Calculated properties

1. Hf2 Rh3 Ru1 Zr2 (#6), ordered Amm2 structure with 20% unlike-atom pairs: MACE-MPA-0 (machine-learned potential) energy relative to the Amm2 order with 40% unlike pairs 38.18 meV/atom